Calculations on the gas-phase reaction e + GaH2(OH) → GaH(OH) + H⁺ + 2e with r2SCAN-D4//ωB97X-D3(BJ) (remark: not checked against measurements) yield a thermochemical threshold energy at 0 K of 16.83 eV.